Calculated properties

monoclinic Cm2SCl4 (space group #15) by r2SCAN → abs(ms) on Cm (SOC) 6.55 μB
monoclinic AmGe(PO4)2 (space group #12) by r2SCAN → Am-site μ_spin magnitude (incl. SOC) 6.27 μB, net spin moment μS from a spin-orbit calculation 6.85 μB per formula unit
CrV2Te4 (space group Cm) by r2SCAN → Cr-site μ_spin magnitude (incl. SOC) 3.34 μB, V-site μ_spin magnitude (incl. SOC) 2.31 μB, Te-site μ_spin magnitude (incl. SOC) 0.16 μB, net spin moment μS from a spin-orbit calculation 8.06 μB per formula unit
cubic HfTaFe4 (space group #216) by r2SCAN → Hf-site μ_spin magnitude (incl. SOC) 0.42 μB, Ta-site μ_spin magnitude (incl. SOC) 0.66 μB, Fe-site μ_spin magnitude (incl. SOC) 2.38 μB, net spin moment μS from a spin-orbit calculation 7.44 μB per formula unit
Co2Te3 (space group R-3c) by r2SCAN → Co-site μ_spin magnitude (incl. SOC) 1.15 μB, net spin moment μS from a spin-orbit calculation 1.95 μB per formula unit
Ni4Pt3 (space group Immm) by r2SCAN → Ni-site μ_spin magnitude (incl. SOC) 0.90 μB, Pt-site μ_spin magnitude (incl. SOC) 0.39 μB, net spin moment μS from a spin-orbit calculation 4.47 μB per formula unit
cubic Yb4Rh7Ge6 (space group #229) by r2SCAN → Yb-site μ_spin magnitude (incl. SOC) 0.30 μB, net spin moment μS from a spin-orbit calculation 0.64 μB per formula unit
orthorhombic Rb2RhI2Br4 (space group #69) by r2SCAN+rVV10 → Rh-site μ_spin magnitude (incl. SOC) 0.18 μB, net spin moment μS from a spin-orbit calculation 0.68 μB per formula unit